Relaxed structures from a DFT study of Be on B's site next to Mg on B's site in BN (F-43m)

They can include metastable forms and reference structures, such as a clean host or a free molecule. Learned potentials proposed many of the starting structures, and made any amorphous part.

A periodic cell (B126BeMgN128, net moment 2 μB), relaxed in HSE06:
256
Lattice="-7.1926 7.1926 7.1926 7.1926 -7.1926 7.1926 7.1926 7.1926 -7.1926" pbc="T T T"
N 6.299 8.083 -6.288
B 5.394 7.189 -5.392
N 4.495 4.501 -4.49
N 6.291 6.292 -4.496
N 4.496 8.082 -4.486
B 3.597 3.605 -3.589
B 5.393 5.397 -3.594
B 8.962 5.366 -3.633
B 3.595 7.19 -3.592
B 7.188 7.192 -3.6
B 5.393 8.986 -3.592
N 9.768 4.393 -2.826
N 4.495 2.7 -2.696
N 2.697 4.499 -2.695
N 6.293 4.497 -2.698
N 4.495 6.294 -2.694
N 8.086 6.294 -2.696
N 2.697 8.092 -2.698
N 6.291 8.091 -2.695
N 4.494 9.889 -2.696
B 3.597 1.8 -1.798
B 10.791 1.801 -1.798
B 1.802 3.595 -1.794
B 5.394 3.599 -1.799
B 8.977 3.579 -1.826
B 3.594 5.397 -1.797
B 7.188 5.397 -1.797
B 5.39 7.194 -1.797
B 3.593 8.99 -1.799
B 1.8 10.791 -1.8
N 11.691 0.898 -0.898
N 2.701 2.696 -0.9
N 6.294 2.701 -0.903
N 9.898 2.701 -0.903
N 0.914 4.481 -0.894
N 4.495 4.499 -0.901
N 8.09 4.503 -0.899
N 2.697 6.292 -0.899
N 6.29 6.298 -0.896
N 4.493 8.091 -0.9
N 2.695 9.888 -0.902
B 10.793 0.001 -0.002
B 1.802 1.795 -0.002
B 5.396 1.804 -0.009
B 8.999 1.802 -0.006
B 12.597 1.787 0.01
B 0.018 3.584 0.015
B 3.597 3.601 -0.005
B 7.192 3.598 -0.002
B 1.801 5.39 0.005
B 5.391 5.397 0.001
B 8.952 5.392 0.043
B 0.003 7.169 0.009
B 3.592 7.189 -0.002
B 7.17 7.202 0.012
B 1.792 8.983 -0.006
B 5.386 8.993 -0.002
B 3.593 10.786 -0.005
B 1.795 12.584 -0.005
N 11.688 -0.9 0.899
N 2.697 0.9 0.891
N 6.303 0.908 0.883
N 9.897 0.899 0.895
N 0.911 2.688 0.908
N 4.497 2.708 0.886
N 8.098 2.704 0.892
N 11.696 2.664 0.936
N 2.702 4.493 0.903
N 6.291 4.501 0.897
N 0.915 6.288 0.917
N 4.494 6.294 0.901
N 8.055 6.309 0.937
N -0.903 8.086 0.903
N 2.696 8.084 0.892
N 6.283 8.098 0.906
N 0.891 9.883 0.89
N 4.492 9.887 0.892
N 2.693 11.684 0.891
N 0.894 13.484 0.891
N -0.857 4.473 0.956
B 10.789 -1.795 1.8
B 1.791 -0.002 1.785
B 5.408 0.012 1.768
B 9.001 0.003 1.788
B 0.004 1.793 1.803
B 3.595 1.816 1.774
B 7.202 1.806 1.788
B 10.795 1.786 1.81
B -1.785 3.582 1.819
B 1.804 3.595 1.804
B 5.395 3.604 1.791
B 8.993 3.597 1.8
B 0.021 5.386 1.821
B 3.596 5.393 1.802
B 7.174 5.391 1.816
B -1.794 7.192 1.804
B 1.802 7.186 1.801
B 5.386 7.193 1.804
B -0.005 8.984 1.794
B 3.591 8.979 1.786
B 1.788 10.779 1.783
B -0.015 12.583 1.782
N 6.334 -0.888 2.646
N 4.506 0.939 2.645
N 8.092 -2.694 2.696
N 2.687 -0.9 2.672
N 9.891 -0.898 2.697
N 0.9 0.895 2.698
N 8.112 0.907 2.676
N -0.893 2.687 2.712
N 2.7 2.696 2.698
N 6.3 2.716 2.677
N 9.894 2.699 2.698
N -2.695 4.494 2.703
N 0.914 4.491 2.714
N 4.495 4.495 2.699
N 8.091 4.499 2.699
N -0.896 6.291 2.705
N 2.702 6.292 2.703
N 6.284 6.295 2.707
N -2.7 8.095 2.704
N 0.896 8.085 2.695
N 4.493 8.092 2.698
N -0.906 9.887 2.695
N 2.691 9.865 2.668
N 0.866 11.684 2.663
B 5.434 -1.799 3.529
B 3.598 0.035 3.52
B 7.191 -3.593 3.6
B 8.989 -1.793 3.599
B 7.213 0.018 3.577
B 1.797 1.799 3.594
B 5.413 1.815 3.577
B 8.996 1.802 3.593
B -3.596 3.597 3.597
B 0.005 3.595 3.602
B 3.599 3.593 3.6
B 7.195 3.6 3.595
B -1.797 5.395 3.598
B 1.806 5.393 3.604
B 5.389 5.392 3.603
B -3.597 7.195 3.601
B -0.001 7.19 3.597
B 3.596 7.192 3.599
B 7.184 7.193 3.606
B -1.8 8.991 3.599
B 1.792 8.981 3.589
B 5.39 8.994 3.601
B -0.01 10.782 3.588
B 3.574 10.769 3.571
N 4.657 -0.734 4.227
N 6.354 0.958 4.415
N 4.493 -4.493 4.499
N 8.092 -4.494 4.499
N 6.293 -2.692 4.496
N 8.092 -0.896 4.494
N 2.699 0.895 4.496
N 0.899 2.697 4.499
N 4.497 2.694 4.496
N 8.102 2.707 4.491
N -4.495 4.498 4.496
N -0.899 4.495 4.497
N 2.701 4.494 4.5
N 6.292 4.494 4.496
N -2.699 6.293 4.496
N 0.901 6.293 4.497
N 4.495 6.293 4.499
N 8.089 6.293 4.498
N -4.496 8.093 4.498
N -0.905 8.087 4.496
N 2.697 8.092 4.494
N 6.291 8.091 4.499
N 0.875 9.868 4.49
B 5.421 -3.62 5.425
B 7.197 -1.8 5.414
Mg 3.649 -1.712 5.411
B 1.755 0.037 5.39
Be 5.442 0.034 5.439
B 8.986 -0.001 5.393
B -0.017 1.814 5.389
B 3.594 1.802 5.414
B 7.197 1.801 5.384
B -1.803 3.6 5.392
B 1.796 3.601 5.398
B 5.393 3.591 5.395
B -3.597 5.395 5.393
B 0.001 5.397 5.393
B 3.598 5.393 5.396
B 7.19 5.392 5.395
B -5.393 7.19 5.395
B -1.8 7.192 5.392
B 1.801 7.194 5.392
B 5.393 7.192 5.397
B -0.007 8.983 5.39
N 6.327 -4.526 6.302
N 0.865 0.932 6.309
N 8.088 0.893 6.291
N -0.907 2.703 6.293
N 2.682 2.709 6.299
N 6.287 2.692 6.291
N -2.699 4.496 6.291
N 0.897 4.499 6.292
N 4.492 4.494 6.294
N 8.089 4.493 6.291
N -4.495 6.291 6.291
N -0.898 6.295 6.29
N 2.701 6.294 6.291
N 6.291 6.292 6.293
N -6.286 8.083 6.293
N -2.696 8.093 6.29
N 0.903 8.093 6.289
N 4.641 -2.831 6.447
N 6.343 -0.961 6.354
N 4.435 0.943 6.353
N 2.505 -0.711 6.488
B 3.633 -3.624 7.221
B 5.454 -1.842 7.24
B 1.785 1.822 7.207
B 5.379 1.799 7.203
B -0.005 3.603 7.19
B 3.593 3.601 7.198
B 7.185 3.59 7.187
B -1.797 5.396 7.186
B 1.803 5.397 7.187
B 5.39 5.393 7.189
B -3.596 7.193 7.186
B 0.008 7.196 7.183
B 7.193 7.188 7.19
B 3.597 0.055 7.251
N 2.699 -2.692 8.098
N 4.494 -0.9 8.107
N 2.665 0.935 8.143
N 0.889 2.709 8.1
N 4.49 2.711 8.108
N -0.898 4.496 8.084
N 2.696 4.499 8.094
N 6.283 4.494 8.083
N -2.695 6.296 8.082
N 0.911 6.296 8.078
B 3.598 -1.795 8.999
B 1.782 0.011 9.021
B -0.008 1.804 8.999
B 3.599 1.819 9.015
B -1.8 3.592 8.981
B 1.797 3.605 8.997
B 5.39 3.601 8.994
B -3.598 5.392 8.975
B 0.019 5.394 8.968
N 2.692 -0.895 9.897
N 0.887 0.907 9.905
N -0.904 2.701 9.892
N 2.693 2.708 9.902
N -2.698 4.489 9.868
B 1.796 -1.797 10.793
B 1.795 1.805 10.799
B 0.011 1.787 12.592

A periodic cell (B126BeMgN128, charge -1, net moment 1 μB), relaxed in HSE06:
256
Lattice="-7.1926 7.1926 7.1926 7.1926 -7.1926 7.1926 7.1926 7.1926 -7.1926" pbc="T T T"
N 8.101 6.283 -6.279
N 6.299 8.077 -6.279
B 7.192 5.39 -5.389
B 5.399 7.191 -5.392
N 4.497 4.497 -4.496
N 8.084 4.496 -4.493
N 6.292 6.292 -4.491
N 4.499 8.096 -4.496
B 7.187 3.597 -3.595
B 10.721 3.633 -3.599
B 5.393 5.396 -3.595
B 8.969 5.413 -3.595
B 3.603 7.201 -3.599
N 8.082 2.7 -2.694
N 2.703 4.498 -2.701
N 6.29 4.497 -2.695
N 9.839 4.536 -2.685
N 4.496 6.296 -2.698
N 8.078 6.305 -2.694
N 2.702 8.097 -2.698
N 11.416 2.862 -2.532
B 3.596 1.796 -1.796
B 7.187 1.799 -1.797
B 10.721 1.795 -1.761
B 5.39 3.595 -1.8
B 8.962 3.61 -1.784
B 3.595 5.392 -1.803
B 7.182 5.403 -1.794
B 5.391 7.195 -1.797
B 3.598 8.991 -1.798
B 1.803 10.784 -1.796
N 0.955 0.876 -0.856
N 4.497 0.899 -0.897
N 8.084 0.901 -0.898
N 11.688 0.902 -0.898
N 2.703 2.693 -0.896
N 6.29 2.699 -0.897
N 9.839 2.71 -0.858
N 4.494 4.489 -0.905
N 8.075 4.506 -0.889
N 2.693 6.289 -0.908
N 6.288 6.297 -0.898
N 4.493 8.091 -0.901
N 2.697 9.887 -0.9
N 0.906 11.677 -0.891
B 0.016 -0.014 0.018
B 3.604 -0.004 0.007
B 7.192 0.005 -0.004
B 10.794 0.004 -0.003
B 1.819 1.788 0.019
B 5.393 1.799 0.001
B 8.969 1.799 0.019
B 0.006 3.572 -0.002
B 3.595 3.592 -0.002
B 7.182 3.6 0.008
B 1.791 5.385 -0.009
B 5.387 5.387 -0.007
B 3.586 7.184 -0.011
B 1.783 8.984 -0.014
B -0.001 10.783 0.003
N 4.5 -0.898 0.9
N 8.101 -0.885 0.888
N 11.692 -0.898 0.9
N 2.714 0.895 0.915
N 6.292 0.903 0.897
N 9.889 0.904 0.899
N 0.915 2.69 0.915
N 4.496 2.697 0.902
N 8.078 2.7 0.911
N 2.693 4.486 0.895
N 6.288 4.497 0.903
N 9.868 4.504 0.921
N 0.888 6.285 0.891
N 4.488 6.267 0.873
N 2.661 8.085 0.866
N 0.891 9.886 0.896
N -0.899 11.677 0.91
N 2.7 11.683 0.903
B 3.601 -1.801 1.802
B 7.209 -1.781 1.785
B 10.797 -1.791 1.794
B 1.805 -0.003 1.806
B 5.399 0.002 1.797
B 8.998 0.008 1.796
B 0.004 1.794 1.801
B 3.603 1.795 1.807
B 7.187 1.8 1.804
B 10.792 1.804 1.796
B 1.799 3.589 1.801
B 5.391 3.598 1.801
B 8.98 3.601 1.81
B -0.008 5.386 1.791
B 3.586 5.383 1.79
B 7.184 5.402 1.808
B -1.802 7.196 1.801
B 1.783 7.181 1.786
B 5.363 7.18 1.786
B -0.005 8.988 1.796
B 3.568 8.96 1.771
B -1.798 10.785 1.802
B 1.789 10.786 1.793
N 4.353 7.973 2.579
N 4.495 -2.697 2.701
N 8.148 -2.654 2.674
N 2.697 -0.899 2.703
N 6.299 -0.884 2.683
N 9.906 -0.883 2.693
N 0.901 0.897 2.703
N 4.499 0.899 2.702
N 8.094 0.904 2.696
N -0.9 2.695 2.697
N 2.702 2.696 2.703
N 6.291 2.698 2.701
N 9.889 2.699 2.699
N -2.698 4.496 2.698
N 0.889 4.485 2.696
N 4.493 4.494 2.697
N 8.087 4.495 2.705
N -0.902 6.292 2.696
N 2.661 6.26 2.691
N 6.289 6.295 2.706
N -2.698 8.094 2.7
N 0.891 8.087 2.693
N -0.902 9.888 2.699
N 2.673 9.888 2.688
B 10.789 -3.595 3.595
B 7.237 -3.546 3.553
B 5.414 -1.798 3.595
B 9.012 -1.779 3.586
B -0.006 0.005 3.599
B 3.599 -0.003 3.602
B 7.197 0.002 3.592
B -1.797 1.8 3.595
B 1.8 1.798 3.599
B 5.395 1.797 3.599
B 8.993 1.8 3.596
B -3.592 3.593 3.597
B -0.004 3.592 3.594
B 3.598 3.596 3.597
B 7.191 3.598 3.601
B -1.8 5.393 3.595
B 1.783 5.38 3.59
B 5.394 5.398 3.599
B -3.597 7.194 3.6
B -0.005 7.19 3.593
B 3.568 7.166 3.565
B -1.801 8.991 3.597
B 1.786 8.988 3.594
N 6.352 -2.648 4.434
N 4.493 -0.898 4.5
N 8.108 -0.883 4.489
N -0.902 0.903 4.496
N 2.697 0.9 4.497
N 6.292 0.899 4.493
N -2.694 2.697 4.495
N 0.899 2.698 4.495
N 4.498 2.697 4.495
N 8.092 2.696 4.496
N -4.485 4.485 4.497
N -0.9 4.495 4.494
N 2.697 4.494 4.493
N 6.295 4.493 4.5
N -2.696 6.293 4.496
N 0.891 6.29 4.492
N 4.497 6.291 4.494
N -4.489 8.088 4.5
N -0.902 8.093 4.493
N 2.673 8.082 4.494
N -2.697 9.889 4.495
B 7.237 -5.438 5.445
Be 5.44 -3.561 5.43
B 8.989 -3.601 5.39
B 3.578 -1.779 5.415
B 7.199 -1.8 5.37
B 1.788 0.011 5.399
B 5.393 -0.005 5.394
B 8.991 0.002 5.387
B -0.002 1.803 5.396
B 3.6 1.799 5.392
B 7.189 1.795 5.39
B -1.796 3.596 5.395
B 1.803 3.598 5.389
B 5.396 3.597 5.394
B -3.589 5.387 5.398
B -0.001 5.397 5.389
B 3.601 5.398 5.389
B 7.204 5.382 5.406
B -5.374 7.178 5.409
B -1.798 7.196 5.391
B 1.789 7.188 5.392
B 5.432 7.164 5.424
N 6.352 -4.557 6.343
N 8.093 -2.703 6.288
N 2.675 -0.878 6.303
N 6.289 -0.903 6.288
N 0.894 0.907 6.294
N 4.494 0.9 6.294
N 8.081 0.898 6.283
N -0.897 2.701 6.292
N 2.708 2.699 6.283
N 6.292 2.696 6.293
N -2.693 4.494 6.292
N 0.906 4.503 6.283
N 4.499 4.494 6.292
N -4.479 6.281 6.302
N -0.899 6.304 6.283
N 2.7 6.297 6.289
N 6.302 6.255 6.334
N 4.417 -2.637 6.354
B 5.414 -5.396 7.193
B 3.578 -3.576 7.212
B 1.785 -1.786 7.205
B 5.382 -1.795 7.197
B -0.008 0.01 7.201
B 3.591 0.008 7.2
B 7.185 -0.007 7.184
B -1.799 1.8 7.197
B 1.81 1.807 7.181
B 5.393 1.797 7.192
B -3.592 3.591 7.196
B 0.011 3.608 7.181
B 3.603 3.599 7.186
B -5.387 5.387 7.2
B -1.792 5.408 7.18
B 1.806 5.401 7.185
B 5.401 5.381 7.206
N 4.493 -4.491 8.093
N 6.289 -2.703 8.089
N 0.89 -0.891 8.1
N 4.49 -0.887 8.104
N -0.904 0.908 8.094
N 2.697 0.905 8.094
N 6.29 0.897 8.09
N -2.695 2.695 8.089
N 0.937 2.707 8.056
N 4.497 2.697 8.091
N -0.891 4.535 8.054
N 2.713 4.504 8.08
B 5.393 -3.597 8.986
B 3.591 -1.792 8.999
B 1.792 0.009 9
B 0.026 1.838 8.97
B 3.595 1.802 8.992
B -1.76 3.625 8.962
B 1.818 3.611 8.976
N -0.751 2.853 9.745
N 2.697 -0.897 9.896
N 0.902 0.906 9.897
N 2.704 2.702 9.887
B 1.81 -1.81 10.798
B 0.026 -0.022 10.829
B 1.797 1.802 10.793
Mg -1.795 1.855 10.846
N 0.937 -0.935 11.699
N 0.911 2.695 11.686
N -0.751 0.754 11.845

A periodic cell (B126BeMgN128, charge -2), relaxed in HSE06:
256
Lattice="-7.1926 7.1926 7.1926 7.1926 -7.1926 7.1926 7.1926 7.1926 -7.1926" pbc="T T T"
N 6.303 8.051 -6.253
B 7.196 5.386 -5.387
B 5.402 7.179 -5.382
N 4.497 4.495 -4.496
N 6.294 6.282 -4.483
N 4.5 8.093 -4.494
B 5.396 5.39 -3.592
B 8.988 5.392 -3.586
B 3.604 7.2 -3.6
B 7.192 7.189 -3.589
N 4.495 2.698 -2.696
N 2.703 4.498 -2.703
N 6.291 4.493 -2.694
N 9.863 4.509 -2.691
N 4.496 6.294 -2.698
N 8.082 6.299 -2.692
N 2.709 8.103 -2.7
B 3.595 1.796 -1.796
B 5.392 3.595 -1.799
B 8.986 3.6 -1.794
B 3.594 5.392 -1.803
B 7.188 5.398 -1.793
B 1.81 7.205 -1.808
B 5.392 7.194 -1.796
B 3.601 8.994 -1.798
B 1.8 10.786 -1.796
N 4.497 0.898 -0.899
N 2.703 2.691 -0.896
N 6.291 2.7 -0.901
N 9.863 2.703 -0.886
N 4.494 4.489 -0.905
N 8.08 4.503 -0.891
N 2.696 6.29 -0.907
N 6.288 6.296 -0.898
N 4.493 8.091 -0.901
N 2.697 9.887 -0.9
N 0.902 11.681 -0.896
B 7.195 0.008 -0.009
B 1.817 1.781 0.015
B 5.396 1.802 -0.004
B 8.988 1.808 -0.002
B 0.026 3.553 0.024
B 3.594 3.592 -0.002
B 7.188 3.602 0.003
B 1.79 5.384 -0.01
B 5.387 5.389 -0.005
B 8.973 5.409 0.014
B 3.589 7.184 -0.007
B 1.789 8.983 -0.009
B 5.391 8.992 0.009
B 3.601 10.781 0.008
B 1.808 12.576 0.007
B 0.016 14.366 0.014
N 2.714 0.889 0.912
N 6.294 0.911 0.888
N 9.894 0.906 0.894
N 0.939 2.686 0.939
N 4.496 2.697 0.9
N 8.082 2.702 0.904
N 2.696 4.487 0.896
N 6.288 4.496 0.901
N 9.85 4.505 0.938
N 0.888 6.284 0.889
N 4.489 6.271 0.877
N 8.077 6.305 0.91
N 2.674 8.08 0.875
N 6.287 8.096 0.9
N 0.883 9.886 0.885
N 4.494 9.885 0.898
N -0.899 11.682 0.903
N 2.699 11.681 0.9
N 0.91 13.47 0.912
B 1.808 -0.011 1.809
B 5.402 0.012 1.785
B 9.001 0.01 1.788
B 0.011 1.784 1.81
B 3.604 1.794 1.806
B 7.192 1.806 1.795
B 10.794 1.805 1.791
B 1.81 3.586 1.811
B 5.392 3.599 1.8
B 8.974 3.605 1.813
B -0.009 5.384 1.79
B 3.589 5.388 1.79
B 7.18 5.404 1.81
B -1.807 7.203 1.809
B 1.787 7.18 1.786
B 5.366 7.186 1.792
B -0.007 8.985 1.791
B 3.583 8.964 1.79
B -1.798 10.787 1.798
B 1.784 10.776 1.786
N 4.431 8.014 2.62
N 2.701 -0.904 2.705
N 6.303 -0.859 2.656
N 9.906 -0.886 2.687
N 0.907 0.89 2.71
N 4.5 0.9 2.699
N 8.099 0.911 2.689
N -0.897 2.692 2.7
N 2.709 2.695 2.709
N 6.291 2.699 2.699
N 9.889 2.701 2.699
N -2.701 4.497 2.7
N 0.894 4.486 2.697
N 4.493 4.494 2.697
N 8.08 4.497 2.71
N -0.905 6.291 2.697
N 2.674 6.269 2.686
N 6.287 6.294 2.702
N -2.699 8.101 2.707
N 0.882 8.08 2.686
N -0.902 9.888 2.697
N 2.646 9.88 2.654
N 0.893 11.684 2.698
B 10.788 -3.595 3.595
B 5.43 -1.777 3.567
B 9.009 -1.783 3.58
B 3.602 -0.007 3.603
B 7.204 0.012 3.583
B -1.797 1.798 3.596
B 1.803 1.795 3.603
B 5.396 1.797 3.597
B 8.996 1.804 3.593
B -3.595 3.597 3.596
B -0.002 3.592 3.594
B 3.601 3.596 3.6
B 7.188 3.6 3.602
B -1.802 5.392 3.595
B 1.789 5.386 3.589
B 5.391 5.403 3.598
B 8.988 5.394 3.606
B -3.6 7.197 3.603
B -0.007 7.186 3.591
B 3.583 7.184 3.569
B -1.801 8.993 3.599
B 1.785 8.978 3.584
Be 5.369 8.966 3.572
B 3.553 10.749 3.587
B 0 10.786 3.598
N 6.449 -2.545 4.34
N 4.269 9.781 4.387
N 8.102 -4.493 4.498
N 4.497 -0.896 4.499
N 8.132 -0.859 4.484
N -0.901 0.9 4.497
N 2.697 0.901 4.5
N 6.295 0.902 4.491
N -2.694 2.698 4.496
N 0.899 2.697 4.496
N 4.498 2.697 4.497
N 8.092 2.698 4.495
N -4.492 4.49 4.498
N -0.903 4.491 4.494
N 2.697 4.494 4.493
N 6.292 4.495 4.499
N -2.697 6.292 4.497
N 0.883 6.28 4.491
N 4.494 6.292 4.491
N 2.646 8.048 4.485
N -4.491 8.089 4.5
N -0.902 8.091 4.494
N 0.891 9.888 4.493
Mg 5.405 -3.619 5.372
B 8.986 -3.601 5.39
B 3.565 -1.777 5.429
B 7.219 -1.775 5.351
B 1.782 0.014 5.404
B 5.392 -0.006 5.392
B -0.005 1.804 5.399
B 3.597 1.798 5.395
B 7.19 1.796 5.39
B -1.797 3.595 5.396
B 1.8 3.599 5.392
B 5.395 3.598 5.393
B -3.589 5.386 5.399
B -0.004 5.391 5.39
B 3.601 5.402 5.387
B 7.196 5.393 5.401
B -5.376 7.173 5.406
B -1.798 7.193 5.393
B 1.784 7.18 5.382
B 5.412 7.2 5.395
B 0 8.992 5.392
B 3.553 8.981 5.354
N 8.095 -2.704 6.287
N 2.657 -0.86 6.304
N 6.288 -0.898 6.287
N 0.887 0.912 6.296
N 4.491 0.902 6.295
N 8.086 0.899 6.285
N -0.9 2.701 6.293
N 2.701 2.699 6.289
N 6.29 2.696 6.29
N -2.693 4.491 6.294
N 0.902 4.498 6.287
N 4.5 4.495 6.29
N -4.478 6.277 6.299
N -0.899 6.297 6.288
N 2.699 6.294 6.287
N 6.301 6.277 6.311
N -6.238 8.048 6.318
N 0.893 8.093 6.29
N 4.499 8.09 6.291
N 6.449 -4.651 6.447
N 4.35 -2.557 6.434
B 5.43 -5.424 7.214
B 3.565 -3.562 7.214
B 5.354 -1.778 7.213
B -0.012 0.011 7.202
B 3.583 0.012 7.204
B 7.183 -0.008 7.183
B 1.796 1.808 7.192
B 5.391 1.796 7.191
B 0.004 3.603 7.191
B 3.603 3.6 7.185
B 7.189 3.591 7.189
B -1.792 5.396 7.191
B 1.808 5.401 7.182
B 5.401 5.393 7.194
B -3.587 7.184 7.198
B 3.606 7.202 7.181
N 4.497 -4.492 8.095
N 6.288 -2.704 8.093
N 4.486 -0.863 8.128
N 2.69 0.911 8.099
N 6.287 0.898 8.089
N 0.914 2.705 8.076
N 4.496 2.698 8.09
N -0.892 4.512 8.075
N 2.714 4.501 8.076
N -2.692 6.293 8.09
N 0.91 6.307 8.076
N 4.501 6.292 8.091
B 5.392 -3.599 8.985
B 3.583 -1.787 9.004
B 1.785 0.012 9.003
B -0.005 1.825 8.999
B 3.593 1.804 8.995
B -1.78 3.597 8.998
B 1.816 3.608 8.972
B -3.586 5.382 9.001
B 0.016 5.409 8.972
B 3.605 5.4 8.982
N -0.845 2.757 9.843
N 0.955 4.519 9.846
N 2.69 -0.892 9.902
N 0.897 0.906 9.898
N 2.702 2.702 9.888
N -2.693 4.493 9.888
B 0.033 3.636 10.74
B -0.005 0.008 10.816
B 1.791 1.804 10.795
N 0.914 -0.915 11.696
N -0.845 0.851 11.748
B 0.033 1.748 12.627
